Compound & Space group & Theory & Voigt–Reuss–Hill shear modulus [GPa] & E_Hill [GPa] & C11 [GPa] & C12 [GPa] & C13 [GPa] & C33 [GPa] \\
\hline
Sc2ZnSiO6 & R3 & rigid-ion Morse (force field) & 83.20 & 213.2 & 335.5 & 134.7 & 75.02 & 251.2 \\